otherwise H-covered Si(001)-2×1, band of the Si-Ge stretch of GeH3 bonded to Si (mixed with the motion of the slab's own bonds; 2 modes per cell) at the reacting site after the step Ge2H6(g) → GeH3* + GeH3* (at the two atoms of one dimer (bare Si and bare Si)), 2.4 nm² cell
functional: rev-vdW-DF2
remark: the product may have lower forms; less sure, as it couples to atoms that were held
harmonic freq. (intensity-weighted avg.): 400 1/cm